Calculated properties

Task: estimate the transition-state theory on RPBE//r2SCAN+rVV10 result for the etch step Cl2(g) → Cl (on a further Si) + Cl (on the site's own Si and its neighbour H), with the surface's Si-H (the named bond) parted (the first reaction of Cl2 near the Si-H end group's bond of (*Si)(*SiH)2SiH) on H-terminated Si(110) (one H per surface Si atom) (1.25 nm² slab model) (remark: r2SCAN+rVV10 missed its lab check on barriers; a lower path may exist; another bond may react more easily).
Answer: log10 reaction rate (s⁻¹ per free site, from gas, 1 Torr, 25 °C) -8.6, log10 reaction rate (s⁻¹ per free site, from gas, 1 Torr, 250 °C) -3.6 and log10 reaction rate (s⁻¹ per free site, from gas, 1 Torr, 600 °C) -0.8

Q: What does transition-state theory on HSE06-D3(BJ)//r2SCAN+rVV10 with a ωB97M-V cluster correction give for the etch step (*O)2SiF2 + HCl(g) → (*O)SiClF2 + *OH (HCl breaking the Si-O back bond; once the site has reacted with 1 HF) on amorphous SiO2 with 1.4 free OH per nm² (at the Si that starts bonded to F at 1.58, F at 1.58, O at 1.59 and O at 1.60 Å, whose 1.60 Å bond breaks, 1.45 nm² cell) (remark: r2SCAN+rVV10 missed its lab check on barriers; one patch of a glass that a learned potential made; one site of one small amorphous model; the surface is metastable, as it has a lower form)?
A: The log10 reaction rate (s⁻¹ per free site, from gas, 1 Torr, 25 °C) is -14.0, the log10 reaction rate (s⁻¹ per free site, from gas, 1 Torr, 250 °C) is -7.0, the log10 reaction rate (s⁻¹ per free site, from gas, 1 Torr, 600 °C) is -3.2, the common logarithm of the rate coefficient in s⁻¹ for crossing the barrier from the adsorbed state at 25 °C is -9.8, the common logarithm of the rate coefficient in s⁻¹ for crossing the barrier from the adsorbed state at 250 °C is -0.7 and the common logarithm of the rate coefficient in s⁻¹ for crossing the barrier from the adsorbed state at 600 °C is 4.1.